r2SCAN+rVV10 predicts that a C atom (in C6H21HfN3O4Ta; bonded to 3 H and N; one of 6 alike) of the adsorbed product of the step Ta-O-H* + Hf(NMe2)4 → Ta-O-Hf(NMe2)3* + HNMe2 (earlier: TaCl5 binds at O-H and loses Cl as HCl, then H2O replaces the grafted group's Cl with OH, releasing HCl (four times)) on silanol-terminated SiO$_2$ (α-cristobalite, (101) face) with 4.9 single ≡Si–OH sites per nm² (surface coverage 0.61 nm⁻²) (remark: the product may have lower forms) has an internuclear distance of the carbon-hydrogen bond of 1.10 Å, an internuclear distance of the carbon-nitrogen bond of 1.45 Å and a height above the topmost non-hydrogen atom of the adsorbate-free surface of 1.1 Å.
ωB97M-V/SMD//B3LYP-D4 predicts that the aqueous cleavage of the Si-O bond of Si(CH3)(OH)2-OSiH3 (a cluster model of a low-k organosilicate) by HF with acetic acid (associative mechanism, 3 additional explicit waters, preformed etchant complex at 1 mol/L) (remark: this method missed its lab check) has a Gibbs energy of activation at 25 °C taken as the largest increase from the reactants or any preceding minimum of 59.0 kJ/mol and a log₁₀(k$_{TST}$/s⁻¹) per bond (25 °C, [preassociated etchant] = 1 M) of 2.5.
r2SCAN + T-matrix and Boltzmann transport gives the point defect Ge$_\text{In}$ in indium arsenide ([defect] = 1×10²⁰ cm⁻³, q = +1, ignoring scattering from mobile carriers) (remark: this method missed its lab check on dopants that give free carriers; the defect's scattering is probably a little low; the host's gap nearly or wholly closes in this functional) an average inverse relaxation time for phonon-defect scattering at 0.5 THz (force-constant change ΔK only) of 0.018 ns⁻¹, an average inverse relaxation time for phonon-defect scattering at 1 THz (force-constant change ΔK only) of 0.68 ns⁻¹, an average inverse relaxation time for phonon-defect scattering at 1.5 THz (force-constant change ΔK only) of 17 ns⁻¹ and an average inverse relaxation time for phonon-defect scattering at 2 THz (force-constant change ΔK only) of 37 ns⁻¹.
PBEsol gives wurtzite AlN with Nd on 33.3% of the cation sites (stress-free, one quasi-random Al32Nd16N48 cell) (remark: the same calculation in r2SCAN+rVV10 missed its lab check) a piezoelectric coupling coefficient k$_t$^2 of 7.9 %.
a collision-limit estimate on CCSD(T)//PBE0-D3(BJ) predicts that the gas-phase reaction WF5 → WF4 + F (remark: not checked against measurements) has a log10(k∞,max/s⁻¹) at 200 °C of -32.2, a log10(k∞,max/s⁻¹) at 300 °C of -23.7 and a log10(k∞,max/s⁻¹) at 400 °C of -17.8.
transition-state theory on r2SCAN+rVV10 predicts that the reaction O-H* + ZrCp(NMe2)3 → O-Zr(C5H5)(NMe2)2* + HNMe2 (first ligand exchange) on hydroxylated monoclinic HfO$_2$(001) with 7.6 bridging OH/nm² (in-plane supercell area 1.06 nm²) (remark: this method missed its lab check on barriers; a lower path may exist; crowded by its periodic images) has a log10 of the surface reaction rate constant in s⁻¹, starting from the adsorbed state, at 100 °C of 11.3, a log10 of the surface reaction rate constant in s⁻¹, starting from the adsorbed state, at 200 °C of 11.7, a log10 of the surface reaction rate constant in s⁻¹, starting from the adsorbed state, at 300 °C of 11.9 and a log10 of the surface reaction rate constant in s⁻¹, starting from the adsorbed state, at 400 °C of 12.1.
optB88-vdW//rev-vdW-DF2 gives the reaction CHNH* → CNH* + H* on Si-terminated NbSi2(10-12) (remark: the same calculation in rev-vdW-DF2 missed its lab check) an E$_a$ from the adsorbed reactant of 1.11 eV.
rev-vdW-DF2//r2SCAN+rVV10 predicts that an inhibitor layer of butyltrihydroxysilane (bound by Si(nBu)(OH)3 → SiC4H11O3* + ½ H2) on bare Mo(110) (1.54 nm² cell) (remark: r2SCAN+rVV10 missed its lab check on layers' densities and losses) has a reaction energy per added molecule from 0 to 0.7 per nm² of -2.45 eV, a reaction energy per added molecule from 0.7 to 1.3 per nm² of -2.57 eV, a reaction energy per added molecule from 1.3 to 2 per nm² of -2.65 eV, a reaction energy per added molecule from 2 to 2.6 per nm² of -2.67 eV, a reaction energy per added molecule from 2.6 to 3.3 per nm² of -2.71 eV and a reaction energy per added molecule from 3.3 to 3.9 per nm² of -2.53 eV.